{"compound": "CaSiTeO6", "space_group": "P312", "system": "(2-1-12) surface", "method": "DFT (r2SCAN)", "surface energy γ [J/m²]": 1.19}
{"compound": "ScOsGe(11-21) surface", "space_group": "P-62m, hexagonal", "method": "DFT (r2SCAN)", "surface energy γ [J/m²]": 1.90}
{"compound": "La3RuIn", "space_group": "Cmcm", "method": "DFT (r2SCAN)", "formation enthalpy [eV/atom]": -0.42}
{"compound": "GdAgTe2", "space_group": "P-421m, tetragonal", "method": "Boltzmann equation in r2SCAN", "remark": "without scattering by spins", "ratio of maximum to minimum directional lattice thermal conductivity at 300 K from the Boltzmann transport equation with the r2SCAN functional": 1.03, "lattice thermal conductivity along the least conductive direction at 300 K (BTE, r2SCAN) [W m-1 K-1]": 0.97, "r2SCAN direction-averaged lattice thermal conductivity κ_L at 300 K [W m-1 K-1]": 0.979}
{"compound": "NiAsO3", "space_group": "P-31m, trigonal", "system": "temperature: 300", "method": "Boltzmann equation in r2SCAN+U", "remark": "without scattering by spins", "r2SCAN+U direction-averaged lattice thermal conductivity κ_L at 300 K [W m-1 K-1]": 19.06, "smallest principal value of the lattice thermal conductivity tensor at 300 K from the Boltzmann transport equation with r²SCAN+U [W m-1 K-1]": 14.72, "lattice thermal conductivity anisotropy κ_max/κ_min at 300 K (r2SCAN+U, BTE)": 1.44}
{"compound": "Y6UO12", "space_group": "R-3", "method": "r2SCAN, harmonic", "max. phonon freq. (r2SCAN) [cm-1]": 730, "lowest cell-doubling phonon frequency (r2SCAN, negative if imaginary) [cm-1]": 65, "high-to-low edge ratio of the lowest-lying vibrational band gap at the r2SCAN level (1 if no gap opens)": 1.08, "C_V per unit volume at 298 K (r²SCAN, harmonic) [MJ/(m³·K)]": 2.359}
{"compound": "Hf2Mn3Ir", "space_group": "P63/mmc", "method": "DFT (r2SCAN)", "remark": "the magnetic order is undecided", "largest atom-resolved magnetic moment [μB]": 3.12, "magnetic polarization J [T]": 0.00, "spin polarization ratio at the Fermi energy (absolute value) [%]": 0.00, "min(E_non-FM) − E_FM [meV per magnetic atom]": -46}
{"compound": "ScInTe2", "space_group": "R-3m, rhombohedral", "method": "DFT (r2SCAN)", "thermal-conductivity-weighted median phonon mean free path at 300 K from r2SCAN BTE calculations [nm]": 6.3, "4ph scattering rate Γ_4ph normalised by the total rate for heat-carrying modes at 300 K (BTE with r2SCAN force constants) [%]": 23.0}
{"compound": "Y3WO7", "space_group": "Cmcm, orthorhombic", "method": "r2SCAN+U+rVV10", "calculated density [g/cm³]": 6.55, "E_compound − E_competing phases [meV/atom]": 12}
{"compound": "In2BiAs", "space_group": "P-4m2, tetragonal", "method": "r2SCAN+rVV10", "width of the photon-energy interval showing hyperbolic behaviour [eV]": 0.00, "CIE 1976 a,b chroma": 0.0, "L*": 68, "colour coordinate a*": 0.00, "color coordinate b*": 0.1, "flat-surface solar absorptance [%]": 59}
{"compound": "Hf3SnC", "space_group": "Cmcm", "system": "(021) surface", "method": "DFT (PBEsol)", "surface energy γ [J/m²]": 2.09}
{"compound": "CdZnTeSe", "space_group": "R3m, rhombohedral", "method": "DFT (r2SCAN)", "bulk modulus B [GPa]": 50}